When an O atom (of a hydroxyl; neighbours Ga at 1.89 Å (which has 4 O), In at 2.17 Å (6 O); H at 0.994 Å; 0.99 Å from the defect) at interstitial H (charge +1; as a hydroxyl; nearest metals Ga at 2.4 Å, In at 2.5 Å, Ga at 2.7 Å, Ga at 2.8 Å and In at 3.2 Å) in In-Ga-Zn oxide (amorphous, 2:2:1 metal atomic ratio) is calculated with DFT (r2SCAN) (remark: such values missed their lab check; a learned potential made the glass; the sign means little, as η is near 1), the quadrupole coupling C_Q of ¹⁷O is 5.17 MHz and the field-gradient asymmetry η is 0.94. We ran DFT (r2SCAN) on an O atom (bonded to 2 In, 1 Ga and 1 Zn at 1.89 to 2.18 Å) in a-InGaZnO4 (cooling rate 270 K/ps) (defect-free quenched configuration #2) (remark: such values missed their lab check; a learned potential made the glass) and found that its quadrupole coupling C_Q of ¹⁷O is 2.40 MHz and its field-gradient asymmetry η is 0.39. We ran HSE06 on r2SCAN geometries on an O atom (bonded to 1 In and 2 Ga; to 1 In, 2 Ga and 1 Zn without the defect; 2.74 Å from the defect) at interstitial H (charge -1; as H on metal; nearest metals Ga at 1.6 Å, Ga at 2.4 Å, Zn at 2.4 Å, Ga at 2.8 Å and Zn at 2.9 Å) in In-Ga-Zn oxide (amorphous, 1:3:2 metal atomic ratio) (remark: such values missed their lab check; a learned potential made the glass; usually not the lowest form at this charge; includes a lasting rearrangement of the glass) and found that its quadrupole coupling C_Q of ¹⁷O is 4.57 MHz. When an O atom (bonded to 2 In and 1 Ga; 3.29 Å from the defect) at interstitial H (charge -1; as a hydroxyl; nearest metals Zn at 2.4 Å, Zn at 2.4 Å, Ga at 2.5 Å, Zn at 2.6 Å and Ga at 2.8 Å) in In-Ga-Zn oxide (amorphous, 4:2:3 metal atomic ratio) is calculated with LAK on r2SCAN geometries (remark: such values missed their lab check; a learned potential made the glass; it may ionize in a larger cell; metals trap two of the electrons, and in HSE06 such forms are almost never as stable as charge +1), the quadrupole coupling C_Q of ¹⁷O is 3.73 MHz. When an O atom (bonded to 2 In, 1 Ga and 1 Zn; 3.39 Å from the defect) at interstitial H (charge -1; as H on metal; nearest metals Ga at 1.6 Å, Ga at 2.1 Å, Ga at 3.1 Å, In at 3.2 Å and In at 3.2 Å) in In-Ga-Zn oxide (amorphous, 3:1:1 metal atomic ratio) is calculated with DFT (r2SCAN) (remark: such values missed their lab check; a learned potential made the glass; usually not the lowest form at this charge), the quadrupole coupling C_Q of ¹⁷O is 2.03 MHz and the field-gradient asymmetry η is 0.56. We ran HSE06 on r2SCAN geometries on an O atom (bonded to 2 In and 2 Ga at 1.86 to 2.24 Å) in In-Ga-Zn oxide (amorphous, 2:1:1 metal atomic ratio) (defect-free quenched configuration #1) (remark: such values missed their lab check; a learned potential made the glass) and found that its quadrupole coupling C_Q of ¹⁷O is 2.98 MHz.